Calculated properties

[r2SCAN ΔSCF on r2SCAN+rVV10 geometries] bare CoSi2(111), ending in a Si-Co-Si trilayer, W atom (in Cl2OW; bonded to O and 2 Cl, and to 3 Si and 3 Co of the surface) of reacted WOCl4 (split into Cl2OW (on Co and Si), Cl (on Si) and Cl (on Co and Si)), coverage 0.91 per nm² (remark: not checked against measurements; other products may be lower; less sure for a transition metal in a compound): W 4f7/2 CLS after adding the surface's pre-adsorption work function (ref. W bonded to O and 4 Cl in WOCl4 gas) = -5.66 eV, initial-state part of the W 4f7/2 shift (relative to W bonded to O and 4 Cl in gaseous WOCl4, after adding the adsorbate-free surface's work function) = -2.34 eV, final-state (screening) part of the W 4f7/2 shift (relative to W bonded to O and 4 Cl in gaseous WOCl4, after adding the adsorbate-free surface's work function) = -3.32 eV
[HSE06 ΔSCF on r2SCAN+rVV10 geometries] GaN(10-10) (clean surface), W atom (in F5W; bonded to 5 F, and to N of the surface) of the adsorbed product of the step WF6 → WF5* + F*, coverage 1.01 per nm² (remark: not checked against measurements; the product may have lower forms; less sure, as electrons probably drifted into a level that the hole pulls down; less sure for a transition metal in a compound): EB(W 4f7/2) − EB(W 4f7/2 of W bonded to 6 F in gas-phase WF6) = -4.64 eV
[HSE06 ΔSCF on r2SCAN+rVV10 geometries] HfO2 (amorphous, 6.7 surface OH per nm²), W atom (bonded to 6 Cl, and to O of the surface) of intact adsorbed WCl6, coverage 0.84 per nm² (remark: not checked against measurements; one small patch, and a learned potential made the glass; at best metastable, as a reacted form is lower; a bond of the surface opens; less sure, as electrons probably drifted into a level that the hole pulls down; less sure for a transition metal in a compound): EB(W 4f7/2) − EB(W 4f7/2 of W bonded to 6 Cl in gas-phase WCl6) = -3.21 eV
[r2SCAN ΔSCF on r2SCAN+rVV10 geometries] pristine C54 TiSi2(001), W atom (bonded to 4 N, and to 2 Si of the surface) of intact adsorbed W(NtBu)2(NMe2)2, coverage 0.64 per nm² (remark: not checked against measurements; the thin slab distorts; the surface is metastable, as it has a lower form; partly dissociated, with a bond stretched by over 18%; a bond of the surface opens; less sure for a transition metal in a compound): core-level W 4f7/2 binding-energy shift (relative to W bonded to 4 N in gaseous W(NtBu)2(NMe2)2, after adding the adsorbate-free surface's work function) = -2.32 eV, initial-state part of the W 4f7/2 shift (relative to W bonded to 4 N in gaseous W(NtBu)2(NMe2)2, after adding the adsorbate-free surface's work function) = 0.18 eV, final-state (screening) part of the W 4f7/2 shift (relative to W bonded to 4 N in gaseous W(NtBu)2(NMe2)2, after adding the adsorbate-free surface's work function) = -2.50 eV